Simulation summary

At the rev-vdW-DF2 level, an ordered monolayer of the alkyne C12H5F17 (R-C≡CH → RCC* + ½ H2, R = 1H,1H,2H,2H-perfluorodecyl) on pristine (111) facet of Pt (Γ = 3.75 molecules nm⁻², 1/cell) (remark: this kind of calculation missed its lab check; such tilts were far too large) shows a tail-group tilt (from surface normal) of 1 deg.
According to rev-vdW-DF2, an ordered monolayer of the amine C10H6F17N (R-NH2 → RNH2*, R = 1H,1H,2H,2H-perfluorodecyl) on pristine (111) facet of Ni (Γ = 2.75 molecules nm⁻², 1/cell) (remark: this kind of calculation missed its lab check; such tilts were far too large) has a tail-group tilt (from surface normal) of 47 deg.
At the rev-vdW-DF2 level, an ordered monolayer of the carboxylic acid C7HF5O2 (R-COOH → RCOO* + ½ H2, R = pentafluorophenyl) on pristine (111) facet of Rh (Γ = 2.68 molecules nm⁻², 1/cell) (remark: this kind of calculation missed its lab check; such tilts were far too large) shows a tail-group tilt (from surface normal) of 1 deg.
According to rev-vdW-DF2, an ordered monolayer of the thiol C18H38S (R-SH → RS* + ½ H2, R = octadecyl) on bare WC(0001), ending in W (Γ = 4.55 molecules nm⁻², 1/cell) (remark: this kind of calculation missed its lab check; such tilts were far too large) has a tail-group tilt (from surface normal) of 39 deg.
According to rev-vdW-DF2, an ordered monolayer of the phosphonic acid C11H26NO3P (R-PO(OH)2 → RPO3H* + H*, R = 11-aminoundecyl, H* on a surface anion) on clean monoclinic WO3(001) (Γ = 1.84 molecules nm⁻², 1/cell) (remark: this kind of calculation missed its lab check; such tilts were far too large; protons moved, so the layer isn't quite the equation's product) has a tail-group tilt (from surface normal) of 70 deg.
At the rev-vdW-DF2 level, an ordered monolayer of the thiol C12H26S (R-SH → RS* + ½ H2, R = dodecyl) on pristine (111) facet of Al (Γ = 4.84 molecules nm⁻², 1/cell) (remark: this kind of calculation missed its lab check; such tilts were far too large) shows a tail-group tilt (from surface normal) of 35 deg.
According to rev-vdW-DF2, an ordered monolayer of the alcohol C10H5F17O (R-OH → RO* + ½ H2, R = 1H,1H,2H,2H-perfluorodecyl) on bare Ag(111) (3.47 molecules per nm², 1 per cell) (remark: this kind of calculation missed its lab check; such tilts were far too large) has a tail-group tilt (from surface normal) of 35 deg.
At the rev-vdW-DF2 level, an ordered monolayer of the sulfonic acid C10H5F17O3S (R-SO3H → RSO3* + H*, R = 1H,1H,2H,2H-perfluorodecyl, H* on a surface anion) on clean GaN(10-10) (Γ = 2.03 molecules nm⁻², 1/cell) (remark: this kind of calculation missed its lab check; such tilts were far too large) shows a tail-group tilt (from surface normal) of 57 deg.
At the rev-vdW-DF2 level, an ordered monolayer of the carboxylic acid C13H10O2 (R-COOH → RCOO* + H*, R = biphenyl-4-yl, H* on a surface anion) on adsorbate-free rutile-type SnO2(110) (Γ = 2.33 molecules nm⁻², 1/cell) (remark: this kind of calculation missed its lab check; sensitive to the slab's thickness; such tilts were far too large) shows a tail-group tilt (from surface normal) of 57 deg.
At the rev-vdW-DF2 level, an ordered monolayer of the phosphonic acid C7H9O3P (R-PO(OH)2 → RPO3H* + ½ H2, R = benzyl) on pristine (0001) facet of Ru (Γ = 3.17 molecules nm⁻², 1/cell) (remark: this kind of calculation missed its lab check; such tilts were far too large) shows a tail-group tilt (from surface normal) of 70 deg.
According to rev-vdW-DF2, an ordered monolayer of the phosphonic acid C11H25O3P (R-PO(OH)2 → RPO3H* + ½ H2, R = undecyl) on bare Ir(111) (5.24 molecules per nm², 1 per cell) (remark: this kind of calculation missed its lab check; such tilts were far too large) has a tail-group tilt (from surface normal) of 28 deg.
At the rev-vdW-DF2 level, an ordered monolayer of C6H6O (R-OH → RO* + H*, R = phenyl, H* on a surface anion) on bare ZnO(10-10) in the wurtzite structure (Γ = 2.98 molecules nm⁻², 1/cell) (remark: this kind of calculation missed its lab check; such tilts were far too large) shows a tail-group tilt (from surface normal) of 66 deg.
At the rev-vdW-DF2 level, an ordered monolayer of the silanetriol C4H12O3Si (O-H* + R-Si(OH)3 → O-Si(OH)2R* + H2O, R = butyl) on 4H-SiC(0001), with one OH on each top Si atom (4.07 molecules per nm², 1 per cell) (remark: this kind of calculation missed its lab check; on the hexagonally stacked one of this polytype's two terraces; such tilts were far too large; the silanes aren't cross-linked) shows a tail-group tilt (from surface normal) of 21 deg.
According to rev-vdW-DF2, an ordered monolayer of the thiol C12H23F3S (R-SH → RS* + ½ H2, R = 12,12,12-trifluorododecyl) on clean NiAl(110) (Γ = 2.89 molecules nm⁻², 1/cell) (remark: this kind of calculation missed its lab check; such tilts were far too large) has a tail-group tilt (from surface normal) of 61 deg.